With HSE06, we obtain for monoclinic Mn5O8 (space group C2/m, no. 12) a calculated band gap of 2.66 eV.